Simulation summary

As measured, MgO (NaCl structure, Fm-3m) has a surface energy of 1.2 J/m² ((100) face, cleavage). When the MgO(100) surface (#136) (8.3 Å film) is calculated with DFT-PBE, the surface energy is 0.91 J/m2.

We ran PET-OMat-S (machine-learned potential) on Sc2Nb2AuAg (#8) and found that its volume is 19.4 Å³/atom.

When SnO (P4/nmm) is measured, the electron affinity is 3.8 eV (printed film about 4 nm thick, UPS). When a sheet of alpha-SnO (4 layers) is calculated with BLYP, the electron affinity is 3.55 eV.

We ran DFT (LDA) on the KInTe2(101) surface (#140) (11.3 Å film) and found that its theoretical band gap is 1.19 eV.